Calculated properties

| compound | method | remark | result |
|---|---|---|---|
| glassy B–Al–Si–O–N (28.8 at.% B, 10.8 at.% Al, 2.1 at.% Si, 47.8 at.% O and 10.5 at.% N) | r2SCAN+rVV10 | a learned potential made the glass | density 2.186 g/cc; Young's modulus 65.849 GPa; mean coordination of the cations 3.411; average bond distance 1.543 angstrom; formation energy per atom (E_form) -2.358 eV atom⁻¹ |
| amorphous Zn46Ge29Sn25 oxide | r2SCAN+rVV10 | a learned potential made the glass | density 5.58 g/cc |
| amorphous Ta88Zr12 oxide | r2SCAN+rVV10 | a learned potential made the glass | density 7.35 g/cc |
| amorphous Fe75.8B22Nb2Ag0.2 | DFT (r2SCAN) | a learned potential made the glass | density 7.36 g/cc |
| amorphous Al53Si28Li11Sr8 oxide | r2SCAN+rVV10 | a learned potential made the glass | density 2.85 g/cc |
| amorphous Al64Si29Mg7 oxide | r2SCAN+rVV10 | a learned potential made the glass | density 2.89 g/cc |
| glassy Si–P–K–O (17.5 at.% Si, 10.5 at.% P, 7 at.% K and 64.9 at.% O) | r2SCAN+rVV10 | a learned potential made the glass | density 2.37 g/cc |
| glassy Sn19.2Ga9.4In7.6O63.8 | r2SCAN+rVV10 | a learned potential made the glass | density 6.356 g/cc; Young's modulus 117.638 GPa; mean coordination of the cations 5.560; average bond distance 2.049 angstrom; formation energy per atom (E_form) -1.815 eV atom⁻¹ |